First-principles data

When the (010) facet of AlIn2Ir2NiTi3 in Amm2 (12.6 Å thick) is calculated with r²SCAN-L, the density of states within about 0.2 eV of the Fermi energy is 0.738 states/eV per atom.
We ran optB88-vdW on the (110) facet of Fe5Ir in P4/mmm (7.9 Å thick) and found that its density of states within about 0.2 eV of the Fermi energy is 1.067 states/eV per atom, its DOS spin polarization near EF is -9.42 % and its largest local magnetic moment (spin contribution) is 2.934 Bohr magnetons.
We ran DFT-LDA on the (100) facet of PtRh3 in I4/mmm (9.5 Å thick) and found that its density of states within about 0.2 eV of the Fermi energy is 1.791 states/eV per atom.
We ran vdW-DF-cx on a thin (001)-oriented layer of Ni3Rh2 (thickness ≈ 13 Å, indexed as {110} in the underlying cubic cell, Pt substituted for the outermost Ni) and found that its density of states within about 0.2 eV of the Fermi energy is 1.870 states/eV per atom, its DOS spin polarization near EF is -4.78 % and its largest local magnetic moment (spin contribution) is 0.466 Bohr magnetons.
When the (001) surface of WRh2 in I41/amd (11.5 Å film) is calculated with DFT (r2SCAN), the density of states within about 0.2 eV of the Fermi energy is 0.831 states/eV per atom.
We ran DFT (PBEsol) on the (110) surface of ScHf4Rh5 in P4/mmm (9.2 Å film) and found that its density of states within about 0.2 eV of the Fermi energy is 0.598 states/eV per atom.
When the (11-20) facet of AgPdZr in P63/mmc (9.4 Å thick) is calculated with DFT-LDA, the density of states within about 0.2 eV of the Fermi energy is 0.883 states/eV per atom.
We ran DFT (r2SCAN) on RuZn2Si in P63/mmc (remark: doubtful) and found that its density of states within about 0.2 eV of the Fermi energy is 0.368 states/eV per atom.
When a thin (100)-oriented layer of Al3MoTi2 (around 8 Å in thickness, indices relative to the ordered structure's axes) is calculated with hybrid DFT (HSE06), the density of states within about 0.2 eV of the Fermi energy is 0.343 states/eV per atom.
When the (101) surface of AuAgIn4 in P4/mmm (15.1 Å film) is calculated with r²SCAN+SOC, the density of states within about 0.2 eV of the Fermi energy is 0.408 states/eV per atom.
When the (100) surface of BaPtSi3 in I4mm (11.0 Å film) is calculated with DFT-LDA, the density of states within about 0.2 eV of the Fermi energy is 0.428 states/eV per atom.
We ran vdW-DF-C09 on Hf2Ni3Cu4 in C2/m and found that its density of states within about 0.2 eV of the Fermi energy is 0.451 states/eV per atom.
We ran HISS on the (10-10) facet of Ag2AlY4Zn in R-3m (7.3 Å thick) and found that its density of states within about 0.2 eV of the Fermi energy is 0.687 states/eV per atom.
We ran DFT (r2SCAN) on the (11-20) facet of Al2CuHf2Ni3 in P3m1 (4.1 Å thick) and found that its density of states within about 0.2 eV of the Fermi energy is 0.755 states/eV per atom.
We ran DFT (r2SCAN) on a thin (010)-oriented layer of Ga3PtRu2 (thickness ≈ 13 Å, indexed as {110} in the underlying cubic cell, Fe substituted for the outermost Ru) (remark: doubtful) and found that its density of states within about 0.2 eV of the Fermi energy is 0.319 states/eV per atom.
When a thin (110)-oriented layer of B2Ru (~7 Å thick, outermost B replaced by P) is calculated with DFT (r2SCAN), the density of states within about 0.2 eV of the Fermi energy is 0.423 states/eV per atom.